| Formula | Case | Method | Si-Si bond length (min) [Å] | Largest bonded Si–Si distance [Å] | Si–O bond length to the adsorbate [Å] |
|---|---|---|---|---|---|
| Si(100)-p(2×2) (clean, buckled dimers) | surface Si atom (bonded to 3 Si, and to O of the adsorbate; 0.4 Å below the adsorbate-free surface's top heavy atom) beside intact adsorbed HCHO, coverage 0.85 per nm² | r2SCAN+rVV10 | 2.33 | 2.35 | 1.68 |